Q: What does r²SCAN give for tetragonal Ba2Au4ZnGe3 in P-4m2?
A: The reflectivity (450 nm) is 50 %, the reflectivity (550 nm) is 57 %, the reflectivity (633 nm) is 53 % and the reflectivity (650 nm) is 53 %.

Task: estimate the r²SCAN result for triclinic Cr2Ni9Ir in P-1.
Answer: DOS(EF) (with SOC) 1.19 per eV per atom and cohesive energy per atom with spin-orbit coupling (SOC) 4.52 eV/atom

Task: estimate the r2SCAN+U result for monoclinic FeW(PO4)2 in P2_1/m.
Answer: average net Bader charge per Fe atom 1.55 e, average net Bader charge per W atom 2.60 e, average net Bader charge per P atom 3.87 e and average net Bader charge per O atom -1.49 e

Task: estimate the r²SCAN result for Ca8AuP5 in I-4.
Answer: elastic constant C16 -5.4 GPa